## SnAu2Rb2 [No. 15]
DFT-r2SCAN results
magnitude of C_Q(Au): 399 MHz
highest Au NQR frequency: 203 MHz

## Ga4AuIr3Sr2 [No. 115]
DFT-r2SCAN results
magnitude of C_Q(Au): 331 MHz
highest Au NQR frequency: 166 MHz

## OsAmSr2O6 [No. 14]
DFT-r2SCAN results
magnitude of C_Q(Os): 119 MHz
highest Os NQR frequency: 64.5 MHz

## CaIrZnGe [R3m]
DFT-r2SCAN results
magnitude of C_Q(Ir): 419 MHz
highest Ir NQR frequency: 209 MHz

## IrMoV6 [No. 38]
DFT-r2SCAN results
magnitude of C_Q(Ir): 38.0 MHz
highest Ir NQR frequency: 20.3 MHz

## TaAuRb2S4 [No. 70]
r2SCAN+rVV10 results
magnitude of C_Q(Au): 204 MHz
highest Au NQR frequency: 103 MHz

## Ni2AuZn3 [P4/mmm]
DFT-r2SCAN results
magnitude of C_Q(Au): 196 MHz
highest Au NQR frequency: 97.9 MHz

## Hg2CeRbI8 [No. 2]
r2SCAN+U results
magnitude of C_Q(Hg): 289 MHz
highest Hg NQR frequency: 162 MHz

## InIrZr [No. 62]
DFT-r2SCAN results
magnitude of C_Q(Ir): 485 MHz
highest Ir NQR frequency: 255 MHz

## NpLi2K2S4 [No. 12]
DFT-r2SCAN results
magnitude of C_Q(Li): 0.037 MHz
highest Li NQR frequency: 0.019 MHz

## AlIrLa [No. 57]
DFT-r2SCAN results
magnitude of C_Q(Ir): 529 MHz
highest Ir NQR frequency: 277 MHz

## CsHgScSe3 [Cmcm]
r2SCAN+rVV10 results
magnitude of C_Q(Hg): 166 MHz
highest Hg NQR frequency: 85.6 MHz